Benchmark for LiAlSi2O6 (C2)

Density: calculated: r²SCAN 2.43 g/cm³ | experiment: 3.18 g/cm³ (spodumene)